rev-vdW-DF2 predicts that the reaction HCN* → CH* + N* on Ir(111) precovered with 3.9 N per nm² (1.03 nm² cell) (remark: the barrier may be too high, as the path starts above the reactants' lowest state; the layer rearranges into a higher form than its reference, and a lower one may exist) has a C-N distance in the transition state (breaking bond) of 1.75 Å, a magnitude of the transition state's imaginary frequency (rigid slab) of 471 cm-1, a net Bader charge on the adsorbate in the transition state of -0.77 e and a zero-point correction to the forward barrier of -0.05 eV.